DFT results

monoclinic ordered PbS₀.₅Te₀.₅ [C2/m], (001) surface plane, film thickness 21.5 Å
functional: HISS
ionization potential: 4.5 eV

monoclinic CrFe₂PtPd₂ [C2/m]
functional: PBEsol+DMFT
calculated band gap: 0.0 eV